At the HSE06 hybrid DFT level, NaLi2B2O4F (space group Amm2) shows a calculated energy band gap of 6.84 eV.

According to DD-r²SCANH with spin-orbit coupling, Li4Pt5O12 (space group C2/c) has a calculated energy band gap of 3.21 eV.

At the r2SCAN meta-GGA level, RhO2 (space group Pa-3) shows a calculated energy band gap of 0.00 eV.

At the rev-vdW-DF2 level, BiAsSe3 (space group R3m) shows a calculated energy band gap of 0.28 eV.